Simulation summary

When ordered LiNb0.5Ta0.5O3 in R-3, #148 (R-3 ordered phase, 100% dissimilar pairs) is calculated with GGA-PBE, the volume is 11.5 Å³/atom. We ran GGA-PBEsol on ordered SrTi0.5Zr0.5O3 in P4/mmm, #123 and found that its density is 5.246 g/cm³, its mean distance to the nearest neighbour is 2.134 Å, its lattice constant a is 4.030 Å, its lattice constant c is 7.998 Å and its mean distance from the Zr site to its 6 nearest neighbours is 2.039 Å.